Simulation summary

With r²SCAN+U+rVV10, we obtain for RbNaCoBr4 (space group P21/m) a nearest-neighbour bond length d(Co–Br) of 2.39 Å, a nearest-neighbour bond length d(Na–Br) of 2.90 Å and a nearest-neighbour bond length d(Rb–Br) of 3.30 Å.

With r²SCAN, we obtain for tetragonal La$_2$Ni$_3$PtGa$_4$ (space group #115) a plasma frequency ω$_p$ of 3.49 eV, a √⟨v_F²⟩ of 3.55 ×10⁵ m/s, a resistivity–mean free path product (ρλ) of 15.4 ×10⁻¹⁶ Ω m², a min. plasma freq. of 2.67 eV, an ω$_p$,max of 3.84 eV and a product of bulk resistivity and mean free path (ρ$_{0λ}$) along the optimal axis of 12.8 ×10⁻¹⁶ Ω m².

With r²SCAN, we obtain for NaCuPO4 (space group P21/c) a B/G of 1.83, a longitudinal sound velocity v$_L$ of 6.20 km/s, a shear sound velocity of 3.49 km/s, a mean acoustic wave velocity of 3.88 km/s, a Debye temperature of 520 K and a minimum lattice thermal conductivity of 1.5 W/(m·K).

With r²SCAN+rVV10, we obtain for monoclinic Cs$_2$PbPoSe (space group #11) an energy above the convex hull of 12 meV atom⁻¹, an E$_{coh}$ per atom of 2.92 eV/atom, a density of 5.14 g/cc and a formation energy E$_f$ calculated with spin–orbit coupling (SOC) of -0.918 eV/atom.

Calculations on hexagonal Y$_3$Pt$_2$AuIn$_3$ (space group #189) with r²SCAN yield an electronic density of states at the Fermi level N(E$_F$) of 0.48 per eV per atom.

Calculations on tetragonal SrPd$_2$Ge$_2$ (space group #129) with r²SCAN yield a ρλ product along the least favorable axis of 37.3 ×10⁻¹⁶ Ω m².

With r²SCAN+rVV10, we obtain for monoclinic zinc bis(trifluoromethylsulfonyl)imide (space group #14) a N quadrupolar coupling magnitude of 4.44 MHz and a N NQR frequency ν$_{NQR}$ (highest line) of 3.67 MHz.

With r²SCAN, we obtain for orthorhombic Y$_3$Zn (space group #71) a ⟨ε$_2$^inter⟩ (800–2500 nm) of 33.

Calculations on orthorhombic ScFeB$_2$ (space group #62) with r²SCAN yield a ρλ product along the least favorable axis of 67.7 ×10⁻¹⁶ Ω m² and a charge-current spin polarization P$_j$ of 20 %.

With r²SCAN+rVV10, we obtain for rhombohedral Ba$_4$SrLa$_3$Te$_8$ (space group #166) a bare intraband plasma frequency ħω_p of 3.15 eV, an energy of the lowest-lying plasmon of 1.23 eV, a transparency bandwidth above the plasmon resonance of 0.00 eV, a solar absorptance α$_s$ (opaque) of 72 %, a VLT (10 nm film) of 90 % and a width of the hyperbolic frequency range of 0.00 eV.

Calculations on monoclinic Nb$_6$Mo (space group #12) with r²SCAN yield an elastic constant C$_{44}$ of 11.8 GPa, an elastic constant C$_{55}$ of 36.3 GPa, an elastic constant C$_{66}$ of 14.7 GPa, an elastic constant C$_{15}$ of -21.9 GPa, an elastic constant C$_{25}$ of 2.8 GPa and an elastic constant C$_{35}$ of 23.6 GPa.

With r²SCAN+U+rVV10, we obtain for triclinic CoSb$_2$O$_3$Br$_2$ (space group #2) an average Bader volume of Co of 10.4 Å³, an average Bader volume of Sb of 21.7 Å³, an average Bader volume of O of 13.0 Å³ and an average Bader volume of Br of 34.6 Å³.

With r²SCAN, we obtain for Ba5Ge2N6 (space group C2/c) a splitting of the top two valence bands of 0.00 eV.

Calculations on monoclinic Cs$_4$AmF$_{10}$ (space group #12) with r²SCAN shifted to the HSE06 gap yield a refractive index at 589 nm for light polarized at 22° to a of 1.60, a 589 nm refractive index for polarization 21° off the c-axis of 1.60 and a refractive index along the b axis at 589 nm of 1.68.

Calculations on rhombohedral Ir$_2$Ge$_3$ (space group #167) with r²SCAN yield an average Bader volume of Ir of 20.7 Å³ and an average Bader volume of Ge of 16.2 Å³.

Calculations on Ti2Mn3Ga (space group P63/mmc) with r²SCAN yield a C$_{abs}$/V of a small sphere in water (400–700 nm) of 13 μm²/μm³ and a C$_{abs}$/V of a small sphere in water (700–1350 nm) of 4.0 μm²/μm³.

With r²SCAN, we obtain for Ba2AgIn2 (space group C2/m) a V/N of 34.5 A^3/atom.

Calculations on orthorhombic Ba$_5$(BO$_3$)$_3$F (space group #62) with r²SCAN yield a c-axis hole effective mass of 3.4 m₀, an effective mass of holes in the b direction of 8.7 m₀ and a hole effective mass along [100] of 20 m₀.

Calculations on monoclinic Zn$_2$MnSe$_3$ (space group #9) with r²SCAN yield an average Bader volume of Zn of 14.7 Å³, an average Bader volume of Mn of 15.3 Å³ and an average Bader volume of Se of 32.1 Å³.

Calculations on orthorhombic NiSBr (space group #59) with r²SCAN+rVV10 yield an average Bader volume of Ni of 9.6 Å³, an average Bader volume of S of 20.0 Å³ and an average Bader volume of Br of 30.0 Å³.

Calculations on K4CePa3O12 (space group Im-3m) with r²SCAN yield a K-site V$_{zz}$ of -0.07 ×10²¹ V/m², an asymmetry parameter of the electric field gradient at K of 0.00, a K quadrupolar coupling magnitude of 0.106 MHz, a K NQR frequency ν$_{NQR}$ (highest line) of 0.053 MHz and a Ce-site V$_{zz}$ of 0.00 ×10²¹ V/m².

With r²SCAN, we obtain for orthorhombic ZrTaFe (space group #74) a Fe spin moment magnitude (with SOC) of 2.12 μB.

Calculations on trigonal ScRh$_3$Ga$_2$ (space group #164) with r²SCAN (remark: metallic, and in good metals electrons carry most of the heat) yield a B/G of 2.37, a longitudinal sound velocity v$_L$ of 5.58 km/s, a shear sound velocity of 2.90 km/s, a mean acoustic wave velocity of 3.25 km/s, a Debye temperature of 398 K and a minimum lattice thermal conductivity of 1.1 W/(m·K).

With HSE06, we obtain for orthorhombic PMW a theoretical bandgap of 3.46 eV.